According to PBEsol, Re diffusion along the coincidence interface of Rh(111) with Ti-terminated TiN(111) (matched at 16:13 surface cells, rotated by 13.9°, TiN strained by -0.4% and -0.4%) (remark: the same calculation in r2SCAN missed its lab check; an idealized interface) has a ΔE_sub of Re relative to the most stable Re state there of 0.00 eV.